{"formula": "CuSmSb2", "sg": "P4/nmm", "xc": "r2SCAN", "second-order elastic constant C11 [GPa]": 133, "second-order elastic constant C12 [GPa]": 52.7, "second-order elastic constant C13 [GPa]": 58.3, "second-order elastic constant C33 [GPa]": 86.2, "second-order elastic constant C44 [GPa]": 27.5, "second-order elastic constant C66 [GPa]": 52.8}
{"formula": "MoW5Nb6", "sg": "Immm", "xc": "r2SCAN", "second-order elastic constant C11 [GPa]": 339, "second-order elastic constant C12 [GPa]": 166, "second-order elastic constant C13 [GPa]": 217, "second-order elastic constant C22 [GPa]": 391, "second-order elastic constant C23 [GPa]": 167, "second-order elastic constant C33 [GPa]": 340}
{"formula": "TaAsO4", "sg": "P-1", "xc": "r2SCAN", "second-order elastic constant C24 [GPa]": -9.4, "second-order elastic constant C25 [GPa]": -0.7, "second-order elastic constant C26 [GPa]": 4.2, "second-order elastic constant C34 [GPa]": 5.1, "second-order elastic constant C35 [GPa]": 8.3, "second-order elastic constant C36 [GPa]": 0.4}
{"formula": "Sr3Ge2P4", "sg": "P21/c", "xc": "r²SCAN+rVV10", "second-order elastic constant C44 [GPa]": 50.0, "second-order elastic constant C55 [GPa]": 48.2, "second-order elastic constant C66 [GPa]": 37.2, "second-order elastic constant C15 [GPa]": -12.2, "second-order elastic constant C25 [GPa]": 13.1, "second-order elastic constant C35 [GPa]": -1.8}